compound & case & method & remark & result \\
\hline
the reaction H2* → 2 H* on Mo(321) precovered with 2.4 acac per nm² & 1.67 nm² cell, acac: acetylacetonate & rev-vdW-DF2 & this method missed its lab check on clean surfaces' barriers; it may split as it lands & Ea from the adsorbed reactant 0.05 eV \\
the reaction Si2H6* → 2 SiH3* on Ni/Si-terminated NiSi(111) precovered with 1.3 iPr-amd per nm² & 1.54 nm² cell, iPr-amd: N,N'-diisopropylacetamidinate & RPBE//rev-vdW-DF2 & an adsorbed state may be short-lived; the reactant is unbound in this method, so this means little & Ea from the adsorbed reactant 1.18 eV \\
dissociation of adsorbed N2O into adsorbed NO and N on CO-precovered Ru(0001) (9.8 CO per nm²) & slab area 1.02 × 10⁻¹⁴ cm² per cell & optB88-vdW//rev-vdW-DF2 & the same calculation in rev-vdW-DF2 missed its lab check on clean surfaces' barriers; the barrier may be too high, as the path starts above the reactants' lowest state & Ea from the adsorbed reactant 0.33 eV; reverse barrier height, Eb,rev, from products at infinite separation on the surface 2.01 eV; ETS relative to the gas-phase reactant -0.52 eV; ETS(covered) − ETS(clean), both relative to the gas phase 0.63 eV \\
the reaction C6H6* → CHCHCHCHCHCH* on Ir(100) & - & rev-vdW-DF2 & this method missed its lab check & Ea from the adsorbed reactant 1.53 eV; ETS relative to the gas-phase reactant -1.58 eV \\
the reaction NH* → H* + N* on Al/Co-terminated CoAl(110) precovered with 14.3 Al per nm² & 0.91 nm² cell & optB88-vdW//rev-vdW-DF2 & the same calculation in rev-vdW-DF2 missed its lab check on clean surfaces' barriers & Ea from the adsorbed reactant 1.73 eV; ETS(covered) − ETS(clean), both relative to the gas phase -0.61 eV \\
scission of surface-bound CH2C(CH)CH2 into surface-bound CH2CCH and CH2 on the Hf/N termination of HfN(100) & - & rev-vdW-DF2 & this method missed its lab check & Ea from the adsorbed reactant 1.67 eV \\
the reaction Cu(hfac)(vtms)* → Cu(hfac)* + vtms* on Cu(111) & hfac: hexafluoroacetylacetonate, vtms: vinyltrimethylsilane, SiC5H12 & optB88-vdW//rev-vdW-DF2 & the same calculation in rev-vdW-DF2 missed its lab check; only an estimate, as no saddle converged & Ea from the adsorbed reactant 0.79 eV; ETS relative to the gas-phase reactant -0.78 eV \\
surface reaction CH3OH* → CH3O* + H* on the (111) face of rhodium at an initial methylcyclopentadienyl (MeCp) coverage of 1.9 nm⁻² & slab area 1.57 × 10⁻¹⁴ cm² per cell & optB88-vdW//rev-vdW-DF2 & the same calculation in rev-vdW-DF2 missed its lab check on clean surfaces' barriers & Ea from the adsorbed reactant 0.65 eV; reverse barrier height, Eb,rev, from products at infinite separation on the surface 0.76 eV \\